Simulation summary

compound & symmetry & system & method & remark & EA [eV] \\
\hline
ordered MoSe1.75S0.25 & R3m & two-dimensional structure, layer number N = 1 & r2SCAN+rVV10 & doubtful & 3.86 \\
NaLiBe2P2 & P-3m1 & (11-20) surface, 3.6 Å film & HSEsol & - & 2.04 \\
Pb4SnSe2Te3 & Imm2 & (010) face, 9.5 Å slab & DFT (LDA) & - & 4.19 \\
Al2NP & Pmc2_1 & (110) face, 12.0 Å slab & DFT (LDA) & - & 3.96 \\
CrAsTe & P2_13 & (001) face, 9.4 Å slab & hybrid DFT (HSE06) & - & 4.62 \\
Mg2NiBr6 (magnesium nickel bromide) & C2/m & two-dimensional structure, 2L & HSE03 & - & 4.22 \\
CsLaTe2 (cesium lanthanum telluride) & R3m & (11-20) face, 9.3 Å slab & DFT-PBEsol & - & 2.56 \\
Ag2ZnSiS4 & Pmn2_1 & (110) face, 10.0 Å slab & DFT (r2SCAN) & - & 3.39 \\